According to r2SCAN+rVV10, AgGaSeTe (Pna2_1) has a formation energy of -0.40 eV per atom. At the r2SCAN+rVV10 level, ScNiC (P42/mmc) shows a formation energy of -0.47 eV per atom. According to r2SCAN+D4, GaNS2Cl6 (Imm2) has a formation energy of -0.62 eV per atom. At the r2SCAN+D4 level, BrClGe (P3m1) shows a formation energy of -0.70 eV per atom. At the r²SCAN level, O2TlY2 (I4/mmm) shows a formation energy of -2.67 eV per atom. According to r²SCAN, AsMnRu (P-62m) has a formation energy of -0.39 eV per atom. According to r²SCAN, CuSiTh (P6_3/mmc) has a formation energy of -0.68 eV per atom. At the r2SCAN+rVV10 level, Cl2Hf2N2Ti (R3m) shows a formation energy of -1.84 eV per atom. According to r²SCAN, BeLiPt2 (P-6m2) has a formation energy of -0.59 eV per atom. According to vdW-DF3-opt2, GeI2Y2 (R-3m) has a formation energy of -1.29 eV per atom. According to r2SCAN+rVV10, InS4Ta2 (R-3m) has a formation energy of -1.10 eV per atom. According to LDA, N4Nb3 (P-6m2) has a formation energy of -1.25 eV per atom. At the r²SCAN level, NbTcTe (F-43m) shows a formation energy of -0.25 eV per atom. According to r²SCAN, Ba2TiSnO6 (Amm2) has a formation energy of -2.94 eV per atom. At the r²SCAN level, KI3Br2 (P21/m) shows a formation energy of -0.69 eV per atom. According to r2SCAN+rVV10, As2NaNi2 (R-3) has a formation energy of -0.29 eV per atom.